Formula; Space group; Case; Theory; Remark; Result
hexagonal La2O3; P-3m1; C on O's site, net spin 1 μB at charge +3 and 2 μB at charge +2, in a metastable form at charge +2; HISS; "one charge is never the lowest (negative U); a lower electronic state was found; the host also self-traps holes; such values missed their lab check"; "vertical emission energy if radiative (hole capture at charge +2) 3.38 eV; vertical photoionization energy (hole release from charge +3) 5.79 eV"
WN; Pm-3m; point defect Ga_i; r2SCAN meta-GGA; -; "Bader charge of Ga 1.79 e; magnetic moment of Ga 0 μB; relaxation volume 8.9 Å³; shortest Ga-N distance 2.02 Å"
wurtzite GaN; P63mc; O on N's site next to a vacancy of N, charge +1, spin 1/2, about Cs symmetry, nucleus: N with 4 Ga at 1.94 to 1.95 Å, 3.73 Å from the atom with the most spin, mean of 2 alike; DD-PBE0 on HSE06 geometries; -; "isotropic ¹⁴N hyperfine coupling a 13.0 MHz; axial ¹⁴N hyperfine coupling b (A∥ = a + 2b) 1.43 MHz; quadrupole coupling eQVzz/h of ¹⁴N 0.39 MHz; net spin on the atom (in its Voronoi cell) 0.032 electrons"
the first intermediate in the aqueous cleavage of the Ge-Ge bond of GeH2(GeH3)-GeH3 (a cluster model of germanium) by F⁻; -; "6 further explicit waters, etchant at 1 mol/L, direct path with no adduct; at this point: with the bond broken and a new group on the center"; ωB97M-V/SMD//B3LYP-D4; -; "Ge-Ge Wiberg bond order (bond to the leaving group) 0.09; intrinsic atomic orbital charge on the central Ge 0.65 e; intrinsic atomic orbital charge on the leaving Ge -0.33 e; Ge-F Wiberg bond order (new bond) 0.47"
reaction Ti(N(CH3)2)3(Cp)* → Ti(cyclo[CCHCHCHCH])(N(CH3)2)3* + H* on N/Ti-terminated TiN(100); -; -; RPBE//rev-vdW-DF2; this method puts whole depositions too far uphill; reaction energy (each species adsorbed separately) -0.51 eV
adsorbed SiH2Cl2 → adsorbed SiHCl2 + adsorbed H on Co/Si-terminated CoSi(100) bearing 1.3 iPr-amd ligands per nm²; -; 1.56 nm² cell, iPr-amd: N,N'-diisopropylacetamidinate; r2SCAN+rVV10//rev-vdW-DF2; "the same calculation in rev-vdW-DF2 missed its lab check on clean surfaces' barriers; it may split as it lands; the slab's lower magnetic state isn't used"; activation barrier from the adsorbed reactant 0.29 eV
ZnO(0001) (wurtzite, hydroxylated, 5.6 bridging OH/nm²); -; "surface O atom (bonded to 2 H and Zn; donating 2 H bonds to F; 0.6 Å above the adsorbate-free surface's top heavy atom) beside reacted NF3 (split into NO (with O from the slab, on O) and 3 × F (on Zn)), areal coverage of 0.92 per square nanometer"; r2SCAN ΔSCF on r2SCAN+rVV10 geometries; "its lab check passed, but had no case like this; the slab has an unscreened polarization field; the slab's own field lowers the top's lines by roughly 0.2 eV against the substrate's; other products may be lower"; "core-level O 1s binding energy (from the vacuum level of the adsorbate-free surface, calibrated to one measured line) 536.39 eV; core-level O 1s binding-energy shift (relative to the substrate's own line) 3.12 eV; initial-state part of the O 1s shift (relative to the substrate's own line) 1.11 eV"
adsorbate-free Al(111); -; band of the antisymmetric N-C stretch of CH3 bonded to N (one mode per cell) at the reacting site after the step SiMe3(NMe2) → SiMe3* + NMe2*, cell area 1.1 nm²; DFT (PBEsol); "such values missed their lab check in r2SCAN+rVV10; the product may have lower forms"; harmonic wavenumber 1172 cm-1